Simulation summary

When 2H-MoSe2 (P63/mmc) with N on 6.25% of the Se sites (2.0×10²¹ cm⁻³) (bulk layered crystal, periodic array of neutral dopants, at the undoped r2SCAN+rVV10 lattice, no spin-orbit coupling) is calculated with TASK on r2SCAN+rVV10 geometries (remark: not checked against measurements), the calculated band gap of the undoped host is 1.223 eV.
We ran HSE06 on r2SCAN+rVV10 geometries on wurtzite Al0.67Sc0.33N alloyed with Y at 8.33% of the cation sites ((0001) film at 0% biaxial strain, one quasi-random Al28Sc16Y4N48 cell, uniform polarization reversal through the layered hexagonal structure) (remark: not checked against measurements) and found that its switching barrier is 220.3 meV per formula unit.
When SiH2SiH2 adsorbed on Si-terminated tetragonal WSi2(112) is calculated with RPBE//rev-vdW-DF2 (remark: the same calculation in rev-vdW-DF2 missed its lab check; some starts fell apart, so it may be short-lived), the formation energy (against SiH4(g) and H2(g)) is -0.68 eV.
We ran DFT (r2SCAN) on an In atom (bonded to 6 O; 2.18 Å from the defect) at an O vacancy (charge +2; the missing O was bonded to 1 In and 2 Ga; nearest metals Ga at 2.1 Å, In at 2.2 Å, Ga at 2.4 Å, Zn at 3.0 Å and Ga at 3.0 Å) in a-InGaZnO4 cooled at a rate of 270 × 10¹² K/s (remark: not checked against measurements; a learned potential made the glass; includes a lasting rearrangement of the glass; without the cell's charged background, about 0.2 eV higher per unit of positive charge; with the core hole its sign may differ) and found that its initial-state In 1s binding-energy shift (relative to its element's mean in the defect-free film) is 0.14 eV and its initial-state In 1s binding-energy shift (relative to the same atom without the defect) is -0.06 eV.
When a Ga atom (bonded to 5 O at 1.85 to 2.11 Å) in amorphous In-Ga oxide (In:Ga = 1:1) (defect-free, quenched sample 2) is calculated with LAK on r2SCAN geometries (remark: such values missed their lab check; a learned potential made the glass), the quadrupole coupling C_Q of ⁷¹Ga is 15.5 MHz.
When antipolar orthorhombic (Pbca) ZrO2 with La on 3.12% of the cation sites and Nb on 3.12% of the cation sites (stress-free, one quasi-random Zr30LaNbO64 cell) is calculated with DFT (r2SCAN) (remark: not checked against measurements), the shortest edge of the pseudocubic cell is 5.062 Å, the middle edge of the pseudocubic cell is 5.113 Å and the longest edge of the pseudocubic cell is 5.279 Å.
We ran PBE0-D3(BJ) on r2SCAN+rVV10 geometries on the reaction Si-O + HF → Si-F + H-O of one molecule with one Si-O bond in amorphous Al2SiO5 network (at one 1.72 Å bond picked for a low transition state, with the attacked Si bonded to 5 O, and the leaving O to 1 Si and 2 Al at angles of 98° and 132° to the bond) (remark: a learned potential made the glass; the molecule splits at another bond first) and found that its calculated gap of the cell at Γ (in the product) is 6.35 eV.
When an isolated pair of neutral H and Cr atoms (lowest electronic state found, classical scattering by the repulsive part of the potential, Cr striking H at rest, by laboratory energy) is calculated with scalar-relativistic r2SCAN (remark: not checked against measurements), the nuclear stopping cross section (at 5258 eV) is 153 eV Å², the nuclear stopping cross section (at 15775 eV) is 209 eV Å², the nuclear stopping cross section (at 52583 eV) is 229 eV Å² and the nuclear stopping cross section (at 157750 eV) is 190 eV Å².
When a free-standing (100) nanofilm (thickness 0.22 nm) of cubic CoSi (cobalt monosilicide) (space group P2_13, no. 198) (4 atomic layers, both faces Co/Si-terminated and cut 0.87 Å above the next Co/Si layer, 300 K, current along the less conductive in-plane <100> axis) is calculated with RPBE on rescaled r2SCAN geometries (remark: not checked against measurements; the relaxation wasn't fully converged; functionals differ widely on its moments), the ballistic conductance per width (Fermi level shifted by -0.2 eV) is 3.05 G₀/nm, the ballistic conductance per width (Fermi level shifted by -0.1 eV) is 2.42 G₀/nm, the ballistic conductance per width (Fermi level shifted by +0.1 eV) is 3.62 G₀/nm and the ballistic conductance per width (Fermi level shifted by +0.2 eV) is 3.14 G₀/nm.
We ran r2SCAN+rVV10 on polar orthorhombic (Pca21) ZrO2 with Ba on 3.12% of the cation sites and compensating vacancies on 1.56% of the O sites ((001) film at +2% biaxial strain, one quasi-random Zr31BaO63 cell, lowest unconstrained path found for polarization reversal in 32 formula units) and found that its volume per cation site (at the transition state) is 35.42 Å³ and its calculated band gap (at the transition state) is 4.0 eV.
We ran rev-vdW-DF2//r2SCAN+rVV10 on RuO4 adsorbed on a full inhibitor layer of benzotriazole (bound by benzotriazole → C6H4N3* + ½ H2; 5.0 per nm²), less one molecule per cell, on clean TiN(100) surface (1.78 nm² cell) (remark: not checked against measurements; it binds more strongly between the inhibitors; the adsorbed precursor is ionized, so this holds only at about one per cell) and found that its molecular adsorption energy (negative if bound) is -0.53 eV.
When the gas-phase dissociation MoO(OH)2⁺ → MoO(OH) + OH⁺ is calculated with ωB97M-V//ωB97X-D3(BJ) (remark: not checked against measurements), the dissociation energy at 0 K is 9.37 eV.
When an In atom (bonded to 4 O; 3.22 Å from the defect) at an O vacancy holding one H (charge +1; as H on metal; the missing O was bonded to 3 In and 1 Ga; nearest metals In at 2.1 Å, Ga at 2.1 Å, In at 2.4 Å, In at 2.6 Å and In at 3.3 Å) in amorphous In-Ga oxide (In:Ga = 2:1) is calculated with LAK on r2SCAN geometries (remark: such values missed their lab check, which had only other elements; a learned potential made the glass), the quadrupole coupling C_Q of ¹¹⁵In is 110 MHz.
We ran rev-vdW-DF2 on dissociation of adsorbed Ru(cyclo[CCHCHCHCH])(C2H5)(CO)2 into Ru(C2H5)(CO)2* and cyclo[CCHCHCHCH]* on Ru(10-15) (remark: this method missed its lab check) and found that its activation barrier from the adsorbed reactant is 0.73 eV.
When a C atom (bonded to O and Co; C-O 1.15 Å, C-Co 1.73 Å) of intact adsorbed CoCp(CO)2 on amorphous Al2O3 with 7.2 F per nm² (coverage 0.90 per nm²) is calculated with r2SCAN ΔSCF on r2SCAN+rVV10 geometries (remark: its lab check passed, but had no case like this; one small patch, and a learned potential made the glass; the surface is metastable, as it has a lower form; a bond of the surface opens), the core-level C 1s binding energy (from the vacuum level of the adsorbate-free surface, calibrated to one measured line) is 293.50 eV.
When the reaction Mo(NH3)F* → Mo(NH2)F* + H* on Mo/N-terminated β-Mo2N(001) is calculated with r2SCAN+rVV10//rev-vdW-DF2 (remark: the same calculation in rev-vdW-DF2 missed its lab check), the activation barrier from the adsorbed reactant is 0.71 eV.
We ran DFT (r2SCAN) on a Zn atom (bonded to 4 O; 2.70 Å from the defect) at interstitial H (charge +1; as a hydroxyl; nearest metals Zn at 2.5 Å, Zn at 2.5 Å, Zn at 2.6 Å, Zn at 2.7 Å and Zn at 2.8 Å) in amorphous In-Zn mixed oxide with a molar In-to-Zn ratio of 1:5 (remark: not checked against measurements; a learned potential made the glass; includes a lasting rearrangement of the glass; without the cell's charged background, about 0.2 eV higher per unit of positive charge; with the core hole its sign may differ) and found that its initial-state Zn 1s binding-energy shift (relative to its element's mean in the defect-free film) is 0.72 eV and its initial-state Zn 1s binding-energy shift (relative to the same atom without the defect) is 0.18 eV.
We ran ωB97M-V//ωB97X-D3(BJ) on the vapor-phase elimination of atomic Cl from Ga(SiCl3)Cl2 to give Ga(SiCl3)Cl (remark: not checked against measurements) and found that its bond dissociation energy at 0 K is 4.19 eV.
When a freestanding (001)-oriented tetragonal ZrO2 (P42/nmc) thin film with a thickness of 4 cation layers (indexed on a 3.6 × 3.6 × 5.2 Å cell, with 2 H2O taken up on each face per 26 Å² cell) is calculated with r2SCAN+rVV10 (remark: not checked against measurements; the film left that phase as it relaxed, and what it became depends on the search), the spacing between cation layers 1 and 2 (counted from the surface, mean of both faces) is 2.551 Å and the spacing between cation layers 2 and 3 (counted from the surface, mean of both faces) is 2.543 Å.
We ran r2SCAN-D4//ωB97X-D3(BJ) on gaseous PH2(vinyl) (name: vinylphosphine) (remark: not checked against measurements) and found that its vertical ionization energy is 9.57 eV and its adiabatic ionization energy is 8.44 eV.
We ran r2SCAN ΔSCF on the Sn_Si-Cu_i associate in α-quartz silicon dioxide (space group P3_221, no. 154) (charge +1, atom: Cu with 2 O at 1.89 to 1.92 Å, part of the defect) (remark: such values missed their lab check, which had only other elements) and found that its core-level Cu 2p binding-energy shift (relative to interstitial Cu at charge +1) is -0.12 eV, its initial-state part of the Cu 2p shift (relative to interstitial Cu at charge +1) is 0.03 eV and its final-state (screening) part of the Cu 2p shift (relative to interstitial Cu at charge +1) is -0.15 eV.
When hcp ruthenium (10-10) surface beneath a thin melt-quenched layer of SiOCH (layer of 63 atoms per nm², mean of 2 samples, cut with its top layer 0.78 Å above the next, 92 Å² surface cell) is calculated with PBEsol + Boltzmann transport (remark: the same calculation in r2SCAN missed its lab check; a learned potential made the layer), the diffuseness 1 - p of electron scattering (share of drift momentum lost, 0 if specular) is 0.811, the added resistivity times thickness per surface of a thick film (averaged over current directions) is 5.50 μΩ cm nm, the added resistivity times thickness per surface of a thick film (current along [1-210]) is 7.50 μΩ cm nm and the added resistivity times thickness per surface of a thick film (current along [0001]) is 3.51 μΩ cm nm.
When Si substituting for Al at the Σ5 (210)[001] symmetric tilt grain boundary in CsCl-type RuAl (0.84 solute atoms per nm²) is calculated with LAK + Landauer transport (remark: the same calculation in r2SCAN missed its lab check on pure metals' clean boundaries; may not be converged), the specific resistance added to the clean boundary's is 0.12 fΩ m², the specific resistance is 2.07 fΩ m², the mean electron reflection probability is 73.3 % and the Landauer conductance per area is 0.3544 ×10¹⁵ S/m².
We ran scalar-relativistic CCSD(T) on an isolated pair of neutral Sb and Ba atoms (lowest electronic state found, classical scattering by the repulsive part of the potential, by centre-of-mass energy) (remark: not checked against measurements) and found that its momentum-transfer cross section (at 100 eV) is 6.38 Å², its momentum-transfer cross section (at 300 eV) is 3.93 Å², its momentum-transfer cross section (at 1000 eV) is 2.17 Å² and its momentum-transfer cross section (at 3000 eV) is 1.15 Å².
We ran harmonic transition-state theory on optB88-vdW//rev-vdW-DF2 on cleavage of the bond between Al and the CH3CH(CH2)CH3 ligand in Al(CH3CH(CH2)CH3)F* yielding AlF* and CH3CH(CH2)CH3* on Al-terminated γ-TiAl(110) (remark: the same calculation in rev-vdW-DF2 missed its lab check on barriers) and found that its log10 of the forward rate constant in s⁻¹ (200 °C) is 6.9, its log10 of the forward rate constant in s⁻¹ (300 °C) is 7.9, its log10 of the forward rate constant in s⁻¹ (400 °C) is 8.6 and its log10 of the backward rate constant in s⁻¹ (300 °C, per site at unit coverages) is 12.1.
We ran PBEsol on r2SCAN+rVV10 geometries on a rutile (001) TiO2/ZrO2 SL (7 and 1 cation planes in turn, stress-free, space group Pmna, the ideal rutile cell's axes a ≤ b) (remark: this method missed its lab check) and found that its optical permittivity along a is 6.83, its optical permittivity along b is 6.83 and its optical permittivity along c is 8.09.
When the gas-phase oxidative addition of NH3 to Ru(CH2CHCHCH2)(CO)2 to form RuH(CH2CHCHCH2)(NH2)(CO)2 is calculated with PW6B95-D3(BJ)//ωB97X-D3(BJ) (remark: the same calculation in ωB97M-V missed its lab check on transition metals' reaction enthalpies; a species has a lower, rearranged form), the reaction enthalpy at 298 K is 41.9 kJ/mol.
When the SiH(OH) + O⁻ channel of DEA to gaseous Si(O)H(OH) is calculated with B2GP-PLYP-D3(BJ)//ωB97X-D3(BJ) (remark: not checked against measurements), the thermochemical threshold energy at 0 K is 4.94 eV.
We ran r2SCAN+rVV10 on (benzene)(1,3-cyclohexadiene)ruthenium adsorbed on a-Si3N4 surface bearing 4.3 NH2 groups and 4.3 NH groups per nm² (1.16 nm² cell) (remark: one patch of a glass that a learned potential made; the slab has a lower form) and found that its shortest distance from the molecule's Ru to the surface's H is 2.95 Å and its net Bader charge of the adsorbed molecule is -0.02 e.
When the (101) surface of Ni2Si (space group Pnma) (outer planes as cut: Ni/Ni/Ni/Si at depths of 0.0/0.1/0.4/0.7 Å, axes: 5.0 × 3.7 × 7.0 Å) is calculated with RPBE//rev-vdW-DF2 (remark: not checked against measurements), the work function is 4.3 eV. As measured, Ni2Si (Pnma) has a work function of 4.9 eV.
We ran HSE06 (partly with r2SCAN force constants) + T-matrix and Boltzmann transport on the Sn_As defect in cubic boron arsenide (charge -1, no free-carrier scattering, 1e20 defects/cm³) (remark: the same calculation in r2SCAN missed its lab check on dopants that give free carriers) and found that its mean phonon-defect scattering rate from the mass change alone (1.5 THz) is 0.083 ns⁻¹, its mean phonon-defect scattering rate from the mass change alone (2 THz) is 0.31 ns⁻¹, its mean phonon-defect scattering rate from the mass change alone (3 THz) is 2.7 ns⁻¹, its mean phonon-defect scattering rate from the mass change alone (4 THz) is 24 ns⁻¹, its mean phonon-defect scattering rate from the mass change alone (6 THz) is 27 ns⁻¹ and its mean phonon-defect scattering rate from the mass change alone (8 THz) is 25 ns⁻¹.
We ran B2GP-PLYP-D3(BJ)//ωB97X-D3(BJ) on the gas-phase ion-pair formation e⁻ + Ni(MeCp)2 → Ni(MeCp)⁺ + MeCp⁻ + e⁻ (remark: not checked against measurements; a ground state's spin is unsure) and found that its thermochemical threshold energy at 0 K is 8.60 eV.